DFT results

a shorted capacitor of polar (Pca21) HfO2 (001) between W(110) electrodes, 8 cation planes thick, bcc W strained to fit the film, abrupt single-domain model, polarization counted from cubic fluorite, with 1/2 H added for each outermost cation at its top interface, polarized away from the top interface, at the interface that the polarization points away from by r2SCAN+rVV10 (remark: not checked against measurements) => areal number density of film Hf to electrode W contacts 25.5 per nm², shortest Hf(film)–W(electrode) distance 2.92 Å, mean interfacial bond length between film Hf and electrode W 3.42 Å